compound	space group	theory	formation energy from the elements [eV atom⁻¹]
FeCo	Amm2	MACE-MPA-0 (machine-learned potential)	0.00